formula & space group & method & result \\
\hline
BaSiH$_6$ & R$\bar{3}$m & r²SCAN shifted to the HSE06 gap & long-wavelength limit of the optical refractive index n$_∞$ 1.98; high-frequency dielectric constant 3.93; real part of the complex refractive index at 589 nm 2.05; birefringence in the long-wavelength limit 0.091; 589 nm birefringence 0.103; Abbe number 22 \\
SbPS & P1 & r²SCAN+rVV10 shifted to the HSE06 gap & long-wavelength limit of the optical refractive index n$_∞$ 3.14; high-frequency dielectric constant 9.85; real part of the complex refractive index at 589 nm 4.01; birefringence in the long-wavelength limit 0.167; 589 nm birefringence 0.943; E$_{onset}$ (direct absorption, α = 1/μm) 1.89 eV \\